Computed values

We ran r2SCAN on HfU$_3$Cs$_2$O$_{12}$ (R$\bar{3}$m) and found that its mean Bader charge (Cs) is 0.92 e, its mean Bader charge (U) is 3.04 e, its mean Bader charge (Hf) is 2.76 e and its mean Bader charge (O) is -1.14 e.
We ran r2SCAN+rVV10 on SnNa$_2$Se$_3$ (C2/m) and found that its mean Bader charge (Na) is 0.85 e, its mean Bader charge (Sn) is 1.42 e and its mean Bader charge (Se) is -1.04 e.
When Al$_2$CuBr$_8$ (C2/m) is calculated with r2SCAN+U+rVV10, the mean Bader charge (Cu) is 0.83 e, the mean Bader charge (Al) is 2.36 e and the mean Bader charge (Br) is -0.69 e.
When Sc3Ni4Zn4 (Immm) is calculated with r2SCAN, the mean Bader charge (Sc) is 1.58 e, the mean Bader charge (Ni) is -0.97 e and the mean Bader charge (Zn) is -0.21 e.
We ran r2SCAN on Hf3NbGa2 (Cmmm) and found that its mean Bader charge (Hf) is 0.96 e, its mean Bader charge (Nb) is -0.30 e and its mean Bader charge (Ga) is -1.29 e.
We ran r2SCAN on Au$_2$Cu$_3$Pd$_3$ (Pmmm) and found that its mean Bader charge (Pd) is -0.11 e, its mean Bader charge (Cu) is 0.34 e and its mean Bader charge (Au) is -0.34 e.
When Cr$_2$Mo$_3$V$_2$ (C2/m) is calculated with r2SCAN, the mean Bader charge (V) is 0.59 e, the mean Bader charge (Mo) is -0.34 e and the mean Bader charge (Cr) is -0.09 e.
When SrTe3O8 (P42/m) is calculated with r2SCAN, the mean Bader charge (Sr) is 1.67 e, the mean Bader charge (Te) is 2.79 e and the mean Bader charge (O) is -1.26 e.
We ran r2SCAN+U+rVV10 on CrLi$_3$Na$_3$Br$_8$ (C2/m) and found that its mean Bader charge (Na) is 0.87 e, its mean Bader charge (Li) is 0.91 e, its mean Bader charge (Cr) is 1.28 e and its mean Bader charge (Br) is -0.83 e.
We ran r2SCAN+rVV10 on Bi$_2$Pb$_5$Se$_2$S$_6$ (P$\bar{3}$m1) and found that its mean Bader charge (Pb) is 1.05 e, its mean Bader charge (Bi) is 1.17 e, its mean Bader charge (Se) is -0.67 e and its mean Bader charge (S) is -1.05 e.
We ran r2SCAN+U on Cu2InF6 (P-1) and found that its mean Bader charge (Cu) is 1.14 e, its mean Bader charge (In) is 2.21 e and its mean Bader charge (F) is -0.75 e.
When Pd$_2$Mg (Pnma) is calculated with r2SCAN, the mean Bader charge (Mg) is 1.60 e and the mean Bader charge (Pd) is -0.80 e.
When DyAuPb (F-43m) is calculated with r2SCAN, the mean Bader charge (Dy) is 1.67 e, the mean Bader charge (Au) is -1.38 e and the mean Bader charge (Pb) is -0.29 e.
We ran r2SCAN on Ba$_5$Ge$_2$ (C2/c) and found that its mean Bader charge (Ba) is 0.94 e and its mean Bader charge (Ge) is -2.20 e.
We ran r2SCAN on V$_2$PaBiO$_8$ (I$\bar{4}$m2) and found that its mean Bader charge (Bi) is 2.14 e, its mean Bader charge (Pa) is 2.98 e, its mean Bader charge (V) is 2.09 e and its mean Bader charge (O) is -1.16 e.
We ran r2SCAN on YGdO$_2$Te (I4mm) and found that its mean Bader charge (Gd) is 2.03 e, its mean Bader charge (Y) is 2.14 e, its mean Bader charge (O) is -1.40 e and its mean Bader charge (Te) is -1.36 e.